[HSE06 ΔSCF on r²SCAN geometries] gallium zinc oxide (amorphous, 1 Ga per 5 Zn), nearest metal to an H on metal at an O vacancy holding two H (charge +2) (remark: not checked against measurements; a learned potential made the glass; without the cell's charged background, about 0.2 eV higher per unit of positive charge; some sites include a lasting rearrangement of the glass): Ga 2p BE shift vs. the defect-free film's Ga mean (average of 4 Ga sites) = 0.32 eV, minimum Ga 2p core-level binding-energy shift over 4 Ga sites (relative to the Ga mean in the defect-free film) = 0.14 eV, Ga 2p chemical shift with respect to the average Ga 2p binding energy in the defect-free film, highest of 4 sites where that atom is gallium = 0.46 eV
[r²SCAN ΔSCF] amorphous In-Ga-Zn-O (In:Ga:Zn = 3:2:1), Ga atom (neighbours O at 1.86, 1.87, 1.99 and 2.04 Å; H at 1.67 Å; nearest metal Zn at 2.85 Å; 1.67 Å from the defect) at interstitial H (charge -1; as H on metal; nearest metals Ga at 1.7 Å, Zn at 1.7 Å, Ga at 2.4 Å, In at 2.9 Å and In at 2.9 Å) (remark: not checked against measurements; a learned potential made the glass; usually not the lowest form at this charge; without the cell's charged background, about 0.2 eV higher per unit of positive charge): ΔBE(Ga 2p) relative to the Ga mean in the defect-free film = -0.31 eV
[r²SCAN ΔSCF] indium gallium oxide (amorphous, 3 In per 1 Ga), metal with a share of the trapped electrons at interstitial H (charge -1; with two electrons trapped on metals) (remark: not checked against measurements; a learned potential made the glass; without the cell's charged background, about 0.2 eV higher per unit of positive charge; some sites may ionize in a larger cell; some sites aren't minima in HSE06; some sites include a lasting rearrangement of the glass; most sites are probably less stable than at charge +1): Ga 2p BE shift vs. the defect-free film's Ga mean (average of 8 Ga sites) = -0.43 eV, minimum Ga 2p core-level binding-energy shift over 8 Ga sites (relative to the Ga mean in the defect-free film) = -0.79 eV, Ga 2p chemical shift with respect to the average Ga 2p binding energy in the defect-free film, highest of 8 sites where that atom is gallium = -0.13 eV
[r²SCAN ΔSCF] amorphous In-Ga-Zn-O (In:Ga:Zn = 4:1:1), metal atom (of those within 4 Å) whose 1s level changes most at interstitial H (charge +1) (remark: not checked against measurements; a learned potential made the glass; without the cell's charged background, about 0.2 eV higher per unit of positive charge; some sites aren't minima in HSE06; some sites include a lasting rearrangement of the glass): Ga 2p BE shift vs. the defect-free film's Ga mean (average of 4 Ga sites) = 0.19 eV, minimum Ga 2p core-level binding-energy shift over 4 Ga sites (relative to the Ga mean in the defect-free film) = -0.51 eV, Ga 2p chemical shift with respect to the average Ga 2p binding energy in the defect-free film, highest of 4 sites where that atom is gallium = 0.58 eV, In 3d BE shift vs. the defect-free film's In mean (average of 22 In sites) = 0.22 eV, minimum In 3d core-level binding-energy shift over 22 In sites (relative to the In mean in the defect-free film) = -0.39 eV, In 3d chemical shift with respect to the average In 3d binding energy in the defect-free film, highest of 22 sites where that atom is indium = 0.74 eV
[HSE06 ΔSCF on r²SCAN geometries] indium gallium oxide (amorphous, 2 In per 1 Ga), Ga atom (neighbours O at 1.91, 1.91, 1.91 and 2.12 Å; H at 1.67 Å; nearest metal In at 3.13 Å; 1.67 Å from the defect) at an O vacancy holding two H (charge 0; as two H on metals; the missing O was bonded to 1 In and 2 Ga; nearest metals Ga at 1.9 Å, Ga at 2.0 Å, In at 2.5 Å, In at 3.1 Å and In at 3.3 Å) (remark: not checked against measurements; a learned potential made the glass): ΔBE(Ga 2p) relative to the Ga mean in the defect-free film = -0.10 eV
[PBEsol ΔSCF on HSE06 geometries] Al2O3 on As-terminated In0.5Ga0.5As(001), Ga atom (bonded to 1 O at 1.82 Å and 3 As at 2.50 to 2.61 Å; bonded to the added O; 2.5 Å into the In0.5Ga0.5As from the interface) at an As dangling bond (backed by one As, one Ga and one In) with O in place of the As (charge -2; 1.6 Å into the In0.5Ga0.5As from the interface) in a stack (remark: atoms' shifts narrowly missed their lab check; one small model of the interface; the alloy is an ordered stand-in; includes a wider rearrangement of the stack): shift in the gallium 2p core-electron binding energy from its mean inside the pristine In0.5Ga0.5As = -0.68 eV, initial-state (IS) core-level shift ΔE_IS of Ga 2p, with the mean binding energy inside the defect-free In0.5Ga0.5As taken as zero = -0.99 eV, core-hole screening term in the gallium 2p photoemission shift from the mean line inside the In0.5Ga0.5As before the defect is introduced = 0.31 eV
[HSE06 ΔSCF on r²SCAN geometries] zinc-blende GaSb (F-43m), Si on Sb's site, charge -1, atom: Ga with 1 Si at 2.43 Å and 3 Sb at 2.68 to 2.69 Å, 2.4 Å from the defect (remark: such values missed their lab check, which had only other elements; one k-point can split like atoms by about 0.3 eV): ΔBE(Ga 2p) vs. defect-free bulk = -0.41 eV
[HSE06 ΔSCF on r²SCAN geometries] gallium zinc oxide (amorphous, 5 Ga per 1 Zn), Ga atom (neighbours O at 1.82, 1.82 and 1.89 Å; H at 1.58 Å; nearest metal Ga at 3.12 Å; 1.58 Å from the defect) at an O vacancy holding two H (charge +2; as one H on metal and a hydroxyl; the missing O was bonded to 3 Ga; nearest metals Ga at 1.8 Å, Ga at 2.0 Å, Ga at 2.2 Å, Ga at 3.1 Å and Zn at 3.6 Å) (remark: not checked against measurements; a learned potential made the glass; without the cell's charged background, about 0.2 eV higher per unit of positive charge): ΔBE(Ga 2p) relative to the Ga mean in the defect-free film = 0.28 eV